Ir(111), with a quarter layer of O in fcc hollows (2×2), surface Ir atom (bonded to 9 Ir, and to Cl of the adsorbate; 1.2 Å below the adsorbate-free surface's top heavy atom; one of 3 alike) beside reacted SOCl2 (split into ClOS (on Ir and O) and Cl (on Ir)), coverage 0.98 per nm²
functional: PBEsol ΔSCF on r2SCAN+rVV10 geometries
remark: other products may be lower
Ir 4f7/2 binding energy (referenced to the Fermi level, calibrated to one measured line): 60.59 eV
Ir 4f7/2 binding energy shift relative to the substrate peak: -0.22 eV